Calculated properties

| crystal | symmetry | system | method | result |
|---|---|---|---|---|
| Zr3NbC2N2 | P-6m2 | - | GGA-PBEsol | density of states within about 0.2 eV of the Fermi energy 0.365 states/eV per atom; VRH shear modulus G 160.4 GPa; Hill-averaged Young's modulus 400.4 GPa; c11 494.6 GPa; c12 152.8 GPa; c13 138.8 GPa |
| VGe2 (vanadium germanide) | P6_222 | (11-20) slab, 6.3 Å slab | BEEF-vdW | density of states within about 0.2 eV of the Fermi energy 0.648 states/eV per atom |
| (11-20) intermetallic Ru3CuAl2 surface | P-3m1 | 8.4 Å slab | HISS | density of states within about 0.2 eV of the Fermi energy 0.383 states/eV per atom |
| (10-10) intermetallic La3Rh2AgIn3 surface | P-62m | 13.1 Å slab | GGA-PBEsol | density of states within about 0.2 eV of the Fermi energy 0.651 states/eV per atom |
| (11-20) intermetallic Co3NiCu2 surface | P-6m2 | 7.4 Å slab | vdW-DF2 | density of states within about 0.2 eV of the Fermi energy 0.973 states/eV per atom; near-EF spin polarization -64.58 %; maximum site-projected spin moment 1.886 μ_B |
| Fr2NbBr6 (francium niobium bromide) | Fm-3m | (110) slab, 15.2 Å slab | HSE | density of states within about 0.2 eV of the Fermi energy 0.574 states/eV per atom |
| Hf3ZrPd2 | P4mm | (110) surface, 4.6 Å film | SCAN+rVV10 | density of states within about 0.2 eV of the Fermi energy 1.040 states/eV per atom |
| CoGe (cobalt germanide) | Pnma | (001) slab, 6.0 Å slab | LDA | density of states within about 0.2 eV of the Fermi energy 0.743 states/eV per atom |